Simulation summary

formula & symmetry & theory & absorption cross section per unit volume of a small sphere in water from 400 to 700 nm [μm²/μm³] & absorption cross section per unit volume of a small sphere in water from 700 to 1350 nm [μm²/μm³] \\
\hline
orthorhombic lanthanum lutetium nickel silicide LaLuNi$_2$Si$_4$ & #38 & r2SCAN & 15 & 7.1 \\
VMnFe2 & P4/mmm & r2SCAN & 11 & 4.2 \\
Pd3CuAu2 & Cmmm & r2SCAN & 20 & 4.8 \\
tetragonal Hf-Al compound HfAl$_8$ & #139 & r2SCAN & 6.7 & 1.8 \\
Y2Sc2Si2C & I4/mmm & r2SCAN & 16 & 4.2 \\
tetragonal Ti-Fe-Ir-Zn compound TiFeIr$_4$Zn$_2$ & #123 & r2SCAN & 7.6 & 2.5 \\
monoclinic As$_2$La$_4$PS & #10 & r2SCAN+rVV10 & 9.9 & 8.1 \\
SrPt2Sb2 & P4/nmm & r2SCAN & 25 & 7.0 \\